DFT-PBEsol gives YCrF₆ (#225) (in the YTiF₆ lattice) a calculated electronic band gap of 1.99 eV. r2SCAN+rVV10 gives ZrW2S5Se (Cm) (+2.25% biaxial strain in the (001) plane, other dimensions held) a calculated electronic band gap of 0.00 eV. B1WC predicts that In₂SeCl₄ (#139) has a calculated electronic band gap of 2.45 eV. DFT-r2SCAN predicts that SnGe3Si8 (P3m1) has a calculated electronic band gap of 0.17 eV.